Simulation summary

Crystal	Case	Functional	Remark	Deformation energy of the sheet [eV]
1T-PtSe2 monolayer, free-standing, with one top-side Se point vacancy and one In atom	at the transition state for crossing the sheet	r²SCAN+rVV10	the highest hop lies on one face, not in the crossing	2.76
single Au adatom on free-standing pristine monolayer h-BN under 4% biaxial tensile strain	at the transition state for crossing the sheet	r²SCAN+rVV10	-	10.34
isolated Bi atom on defective free-standing ML 1H-MoS2 (one V_S, upper S sublayer)	at the transition state for crossing the sheet	r²SCAN+rVV10	-	7.59
one Cu atom on a free-standing 1H-WS2 sheet with a WS3 vacancy complex cut from the top side, three S neighbours of the missing W being absent	at the transition state for crossing the sheet	r²SCAN+rVV10	-	0.86
one Mn atom on free-standing monolayer 1H-MoTe2 with O in place of one Te of the upper face	at the transition state for passing through	r²SCAN+rVV10	-	3.22